Calculated properties

[HSE06 (partly with r2SCAN force constants) + T-matrix and Boltzmann transport] indium gallium zinc oxide (R3m), lead on the zinc site (Pb_Zn), ordered structure, charge state +2, phonon-carrier scattering neglected, defect concentration 1×10²⁰ cm⁻³, directionally averaged (remark: the same calculation in r2SCAN missed its lab check on dopants that give free carriers; the defect's scattering is probably a little low; the real, disordered material conducts heat much less well): lattice thermal conductivity κL at 200 K = 26.0 W m-1 K-1, lattice thermal conductivity κL at 400 K = 12.8 W m-1 K-1, lattice thermal conductivity κL at 600 K = 8.65 W m-1 K-1
[r2SCAN on r2SCAN+rVV10 geometries] clean Mo(110) surface, O atom (bonded to H and P; one of 2 alike) of intact adsorbed BuPO3H2, coverage 0.65 × 10¹⁴ cm⁻²: initial-state Bader charge of O (no core hole) = -1.45 e, final-state partial charge on O from Bader analysis, including the charge of the core hole = -0.96 e, extra electrons in the adsorbate's Bader volumes with the core hole relative to the ground state (overestimate of charge transfer) = 0.65
[r2SCAN] amorphous indium zinc oxide with an atomic In:Zn ratio of 1:2, O atom (bonded to 2 In and 2 Zn; 3.48 Å from the defect) at an O vacancy (charge +2; the missing O was bonded to 2 In and 2 Zn; nearest metals In at 2.2 Å, Zn at 2.2 Å, In at 2.3 Å, Zn at 2.8 Å and Zn at 3.4 Å) (remark: such values missed their lab check; a learned potential made the glass): ¹⁷O quadrupolar coupling constant C_Q = 1.76 MHz, EFG asymmetry parameter η = 0.68
[ωB97X-D3(BJ)] saddle point for the gas-phase SiHI(CH3)2 + HI → SiHI2CH3 + CH4 protonolysis reaction, on the singlet potential energy surface: r(Si–C) for the bond being broken = 2.13 angstrom, Mayer bond order (MBO) of the Si–C bond being broken = 0.59, r(H–I) for the bond being broken = 2.17 angstrom, Mayer bond order (MBO) of the H–I bond being broken = 0.32, length of the forming Si–I bond = 2.99 angstrom, Mayer bond order (MBO) of the Si–I bond being formed = 0.46
[PBEsol on HSE06 geometries] rutile titania, zinc on the titanium site (Zn_Ti), charge -1, spin 1/2, about Cs symmetry, nucleus: O with 3 Ti at 1.93 to 1.98 Å, 2.68 Å from the atom with the most spin, mean of 2 alike (remark: this charge is never the stable one): a_iso(¹⁷O) = -2.81 MHz, electron–nuclear dipolar coupling constant T for ¹⁷O (A∥ = A_iso + 2T) = -6.62 MHz, ¹⁷O quadrupolar coupling constant CQ = 1.04 MHz, spin-up minus spin-down electron count in the atom's Voronoi cell = 0.041 electrons
[HSE06 on r2SCAN geometries] table salt (Fm-3m), sheared along [11-2] on (111), cell otherwise free to relax (remark: the same calculation in r2SCAN missed its lab check; in r2SCAN an instability sets in before the peak): estimated ideal shear strength (ISS) at the peak strain from r2SCAN = 4.40 GPa
[r2SCAN] Mo3Al (Pm-3n), niobium diffusing by the vacancy mechanism, on the Mo sublattice, in a pair with one Mo vacancy: Bader atomic charge of niobium in the transition-state configuration = 0.48 e, magnetic moment of Nb at the transition state = 0 μ_B, relaxation volume ΔV_rel at the transition state = 2.4 Å3, d_min(Nb-Mo) at the TS = 2.50 angstrom, d_min(Nb-Al) at the TS = 2.75 angstrom
[HSE06 on r2SCAN geometries] amorphous gallium zinc oxide with an atomic Ga:Zn ratio of 1:2, O atom (bonded to 1 Ga and 2 Zn; 3.50 Å from the defect) at interstitial H (charge -1; as H on metal; nearest metals Ga at 1.6 Å, Ga at 2.4 Å, Zn at 3.0 Å, Zn at 3.2 Å and Zn at 3.3 Å) (remark: such values missed their lab check; a learned potential made the glass; usually not the lowest form at this charge; includes a lasting rearrangement of the glass; the sign means little, as η is near 1): ¹⁷O quadrupolar coupling constant C_Q = -4.35 MHz
[HSE06] alpha-aluminium oxide (R-3c), osmium on the aluminum site (Os_Al), charge +1, spin 1, about C1 symmetry, nucleus: Al with 6 O at 1.85 to 1.97 Å, 3.3 Å from the atom with the most spin (remark: not fully relaxed; the isotropic part lacks core polarization): principal ²⁷Al hyperfine coupling of smallest magnitude = 6.67 MHz, intermediate-magnitude principal value of the ²⁷Al hyperfine tensor = 6.83 MHz, principal ²⁷Al hyperfine coupling of largest magnitude = 10.0 MHz
[r2SCAN] wurtzite gallium(III) nitride (P63mc), pair made of fluorine on the nitrogen site and sulfur on the nitrogen site (F_N–S_N), net charge +1 e (remark: such values missed their lab check): initial-state shift in N 1s core-electron binding energy (ΔCEBE) from its perfect-crystal value, for a single atom 2.6 Å from the defect center = 0.49 eV, initial-state shift in N 1s core-electron binding energy (ΔCEBE) from its perfect-crystal value, for a single atom 2.7 Å from the defect center = 0.54 eV, initial-state shift in N 1s core-electron binding energy (ΔCEBE) from its perfect-crystal value, for a single atom 3.2 Å from the defect center = 0.16 eV, initial-state shift in N 1s core-electron binding energy (ΔCEBE) from its perfect-crystal value, for a single atom 3.4 Å from the defect center = 0.30 eV, initial-state shift in N 1s core-electron binding energy (ΔCEBE) from its perfect-crystal value, for a single atom 3.6 Å from the defect center = 0.66 eV, initial-state shift in N 1s core-electron binding energy (ΔCEBE) from its perfect-crystal value, for a single atom 4.1 Å from the defect center = 0.43 eV
[DD-r2SCAN] 4H-silicon carbide, pair made of fluorine on the carbon site and titanium on the silicon site (F_C–Ti_Si), energetically preferred configuration in each charge state (remark: its two charges lie on unlike sites or axes; not checked against measurements): charge-state transition level (0/+) referenced to the VBM = 2.13 eV, pressure coefficient of the (+1/0) transition level relative to the valence band maximum = 15 meV/GPa, pressure coefficient of the depth of the (+1/0) charge transition level below the conduction band edge = -12 meV/GPa
[r2SCAN+rVV10] a shorted capacitor of polar (Pca21) Hf0.5Zr0.5O2 (001) between Ta-ended TaN(111) electrodes, 8 cation planes thick, ordered alloy, rock-salt TaN strained to fit the film, abrupt single-domain model, polarization counted from cubic fluorite, with 1/2 O removed and 1/2 N added for each outermost cation at its top interface, polarized toward the top interface, planes counted from the interface that the polarization points away from (remark: not checked against measurements; an electrode reconstructed): layer-resolved density of states at EF for cation layer 7 = 0.077 per eV per cation, layer-resolved density of states at EF for cation layer 8 = 0.32 per eV per cation
[PBEsol] interfacial diffusion of Zr along the Ti-terminated Rh(111)–TiN(111) coincidence boundary, 16:13 supercell match, relative rotation 13.9°, with the strain (-0.4% and -0.4%) applied to TiN (remark: the same calculation in r2SCAN missed its lab check; an idealized interface; metastable, as the host can rebuild around the defect): diffusion barrier of the Zr_RhV_Rh pair along [-101] = 2.11 eV, diffusion barrier of the Zr_RhV_Rh pair along [1-21] = 2.11 eV
[r2SCAN] interstitial Ge near the interface of HfO2/SiO2 on Si0.75Ge0.25(001) strained to Si, 0.3 Å into the Si0.75Ge0.25 from interface 4, the lower (001) face of Si0.75Ge0.25 against SiO2, bonded to 3 Ge + 2 Si at charge +2, bonded to 1 Ge + 1 H + 1 Si at charge -1, Fermi level at the VBM of Si0.75Ge0.25, against Ge (remark: one site in one model; not checked against measurements): formation energy of the defect with charge q = +2 = 2.91 eV, formation energy of the defect with charge q = +1 = 2.69 eV
[transition-state theory on r2SCAN+rVV10] dimerized Si(100)-(2×1) with one terminal Si-F bond per dimer atom, etch step Cl2(g) → Cl (on a further Si and a further Si) + Cl (on the site's own Si), with the surface's Si-Si parted (the first reaction of Cl2 near the Si-Si back bond of (*Si)2SiF2; once the site has reacted with 1 F2), 1.18 nm² supercell (remark: this method missed its lab check on barriers; a lower path may exist; another bond may react more easily): log10(r/s⁻¹) for barrier crossing per vacant site from the gas at 1 Torr and 25 °C = -0.7, log10(r/s⁻¹) for barrier crossing per vacant site from the gas at 1 Torr and 250 °C = 0.5, log10(r/s⁻¹) for barrier crossing per vacant site from the gas at 1 Torr and 600 °C = 1.3, log10 k (k in s⁻¹, reaction from the adsorbed state, 25 °C) = 5.7, log10 k (k in s⁻¹, reaction from the adsorbed state, 250 °C) = 8.2
[RPBE//rev-vdW-DF2] the reaction Rh(C2H4)2(acac)* → Rh(C2H4)(acac)* + C2H4* on Rh(100), acac: acetylacetonate (remark: this method puts whole depositions too far uphill): reaction energy E_rxn, non-interacting separate adsorbates = -1.07 eV
[r2SCAN+rVV10] amorphous SiO2 containing 1.4 free OH per nm², reaction Si(SCH3)3* + CH3SH(g) → Si(SCH3)4* + H* (on O) at a top Si atom (originally bonded to 4 O), surface unit cell of 1.45 nm² (remark: not checked against measurements; a state is an ion pair, not a neutral adsorbed molecule; a state may be metastable; one patch of a glass that a learned potential made; the site is in a strained three-membered ring; the surface is metastable, as it has a lower form): reaction energy of ligand uptake = -0.09 eV
[r2SCAN+rVV10] W(NtBu)2(NMe2)2 adsorbed on bare Si0.5Ge0.5(100), with buckled dimers (p(2×2)), molecular adsorption, coverage 0.41 nm⁻² (remark: partly dissociated, with a bond stretched by over 18%; one random arrangement of the alloy; some Bader basins are ill defined): total Bader charge summed over the adsorbate atoms, net of nuclear charge = -0.64 e
[HSEsol] bixbyite indium sesquioxide (Ia-3), pair made of zinc on the indium site and zirconium on the indium site (Zn_In–Zr_In), energetically preferred configuration in each charge state (remark: not checked against measurements): trace of the relaxation volume tensor for q = +1, EF at the VBM = -3.2 Å3, trace of the relaxation volume tensor for q = +1, EF at the CBM = 2.3 Å3
[r2SCAN] amorphous gallium zinc oxide with an atomic Ga:Zn ratio of 2:1, Ga atom (neighbours O at 1.86, 1.88 and 1.94 Å; H at 1.56 Å; nearest metal Ga at 3.13 Å; 1.56 Å from the defect) at an O vacancy holding one H (charge -1; as H on metal; the missing O was bonded to 3 Ga; nearest metals Ga at 1.5 Å, Ga at 1.7 Å, Ga at 2.1 Å, Zn at 3.6 Å and Ga at 3.6 Å) (remark: not checked against measurements; a learned potential made the glass; metals trap two of the electrons; without the cell's charged background, about 0.2 eV higher per unit of positive charge; with the core hole its sign may differ): ΔEB(Ga 1s, initial state) with respect to the pristine-film Ga average = 0.06 eV, initial-state Ga 1s core-level shift (CLS) from the same atom's binding energy in the pristine structure = -0.07 eV
[DD-PBE0 on HSE06 geometries] monoclinic hafnium dioxide (P21/c), pair made of fluorine on the oxygen site and niobium on the hafnium site (F_O–Nb_Hf), charge -1, spin 1/2, on the O site with 3 Hf at a mean 2.08 Å, about C1 symmetry, nucleus: Hf with 7 O at 2.01 to 2.29 Å, 4.01 Å from the atom with the most spin (remark: this charge is never the stable one): spin-up minus spin-down electron count in the atom's Voronoi cell = 0.004 electrons
[r2SCAN ΔSCF on r2SCAN+rVV10 geometries] clean (100) surface of MgO, F atom (bonded to Cl) of intact adsorbed ClF3, coverage 0.71 × 10¹⁴ cm⁻² (remark: not checked against measurements; at best metastable, as a reacted form is lower): initial-state part of the F 1s shift (relative to F bonded to Cl in gaseous ClF3, 1.61 Å from its heavy neighbour) = -3.95 eV
[r2SCAN] titanium mononitride (Fm-3m), interstitial osmium diffusion: Bader atomic charge of osmium in the transition-state configuration = 0.00 e, magnetic moment of Os at the transition state = 0 μ_B, relaxation volume ΔV_rel at the transition state = 26.0 Å3, d_min(Os-N) at the TS = 1.91 angstrom, d_min(Os-Ti) at the TS = 2.03 angstrom
[PBEsol] copper dialuminide (I4/mcm), C16 phase, pure shear stress on the (011) plane in the [11-1] direction: true stress in shear at 1.4% strain = 0.71 GPa, true stress in shear at 3.5% strain = 1.64 GPa, true stress in shear at 7% strain = 2.66 GPa, true stress in shear at 10.5% strain = 4.10 GPa, true stress in shear at 14% strain = 6.22 GPa, true stress in shear at 17.5% strain = 7.61 GPa